formula & symmetry & functional & calculated bandgap energy [eV] \\
\hline
orthorhombic GaAlAsSb & Pmc21, orthorhombic & MVS & 1.21 \\